Simulation summary

| Compound | Case | Method | Remark | Segregation energy for the energetically preferred site, interstitial solute in bulk NiSi as reference (negative = stable segregation) [eV] |
|---|---|---|---|---|
| interstitial B at the coincidence interface of Pnma NiSi(010) with two sheets of graphene | one solute atom in 1.13 nm², cells matched 4:21 at the surfaces, in-plane twist 12.6°, graphene strains 2.4% and 1% | r²SCAN+rVV10 | not checked against measurements; an idealized interface, with no sites tried inside the graphene | -1.88 |